Formula  Space group  Case  Method  Remark  Result
Al2 Cu2 Ru1  P3m1  -  GGA-PBEsol  -  volume 14.2 Å3/atom
In2AlNSb2  P3m1  at 2 GPa  GGA-PBEsol  doubtful: the result may have an error that comes from the set-up or the analysis  bulk resistivity at room temperature 124.3 μΩ·cm